Within vdW-DF-cx, ordered In0.5Ga0.5Bi (R-3m) is found to have a lowest zone-center optical phonon frequency (negative if imaginary) of 48.81 1/cm.
antimony tritelluride (Sb2Te3) (R-3m) (+2% biaxial strain in (0001), no Poisson relaxation) was studied in PBE+D3(BJ), where its lowest zone-center optical phonon frequency (negative if imaginary) equals 48.92 1/cm.
Cd3SeTe2 (P3m1) was studied in vdW-DF2, where its lowest zone-center optical phonon frequency (negative if imaginary) equals 19.68 1/cm.
As measured, unstrained ZnS (cubic, F-43m) has a refractive index of 2.4 (at 632 nm, 298 K). As measured, unstrained ZnS (sphalerite, F-43m) has an electronic permittivity of 5.2. As measured, unstrained ZnS (wurtzite, P63mc) has a size of the birefringence of 0.02. Within PBE, zincblende zinc(II) sulfide ((111) biaxial strain, ε = -1%) is found to have a lowest zone-center optical phonon frequency (negative if imaginary) of 265.1 1/cm, an ε_∞ (isotropic average) of 5.915, a direction-averaged n(0) of 2.432 and an extraordinary minus ordinary refractive index of 0.021.
In4TeSe2S (P3m1) was studied in PET-OMat-S+D3(BJ) (machine-learned potential), where its lowest zone-center optical phonon frequency (negative if imaginary) equals 18.23 1/cm.
Within r2SCAN, CdGeCS (Pmm2) is found to have a lowest zone-center optical phonon frequency (negative if imaginary) of 98.01 1/cm.
Within MACE-MPA-0 (machine-learned potential), Sn3ZnO4 (Cmmm) is found to have a lowest zone-center optical phonon frequency (negative if imaginary) of -259.3 1/cm.
Within SevenNet-l3i5 (machine-learned potential), LaYSc2O6 (P3m1) is found to have a lowest zone-center optical phonon frequency (negative if imaginary) of 65.32 1/cm.
Within r2SCAN, HfNi2 (Fd-3m) (constrained to the HfZn2 lattice) is found to have a lowest zone-center optical phonon frequency (negative if imaginary) of -29.69 1/cm.
ordered W0.5Mo0.5N (P-3m1) was studied in PBE, where its lowest zone-center optical phonon frequency (negative if imaginary) equals 133.7 1/cm.
Within vdW-DF2, ordered CdSe0.5Te0.5 (R3m) (+3% biaxial strain in (0001), no Poisson relaxation) is found to have a lowest zone-center optical phonon frequency (negative if imaginary) of 32.28 1/cm.
Within PBE, YAlN2 (P3m1) is found to have a lowest zone-center optical phonon frequency (negative if imaginary) of 169.3 1/cm, an ε_∞ (isotropic average) of 6.177, a direction-averaged n(0) of 2.485 and an extraordinary minus ordinary refractive index of -0.138.
Ge3Si (P3m1) (-0.5% uniaxial strain along [0001]) was studied in PET-MAD-S 1.6 (machine-learned potential), where its lowest zone-center optical phonon frequency (negative if imaginary) equals 71.74 1/cm.
Within PET-OMAD-S (machine-learned potential), YTaB4 (Pmmm) is found to have a lowest zone-center optical phonon frequency (negative if imaginary) of 181.9 1/cm.
PbSrTi2O6 (P4/mmm) was studied in PBEsol, where its lowest zone-center optical phonon frequency (negative if imaginary) equals -122.5 1/cm.
ScAlSb2 (P3m1) was studied in PET-OMat-S (machine-learned potential), where its lowest zone-center optical phonon frequency (negative if imaginary) equals 30.47 1/cm.